crystal  space group  functional  remark  ΔE_mix vs. P-4m2 AlBSb₂ and P-4m2 AlBP₂ [meV atom⁻¹]
AlBSbP  I2₁2₁2₁  DFT (LDA)  doubtful: it includes the strain energy of another functional's geometry  27.24